| crystal | system | theory | remark | quadrupole coupling C_Q of ⁷¹Ga [MHz] |
|---|---|---|---|---|
| amorphous InGaZnO4 (cooled at 3 K/ps) | Ga atom (bonded to 4 O; 3.89 Å from the defect) at an O vacancy (charge 0; the missing O was bonded to 3 In; nearest metals In at 1.9 Å, In at 2.0 Å, In at 2.1 Å, Zn at 2.9 Å and Ga at 3.4 Å) | HSE06 on r2SCAN geometries | such values missed their lab check; a learned potential made the glass | 22.9 |